1. Ga<sub>2</sub>N<sub>4</sub>SnZn (I-4), temperature: 300: r2SCAN lattice thermal conductivity along c at 300 K by the Boltzmann equation in r2SCAN 63.94 W/(m K)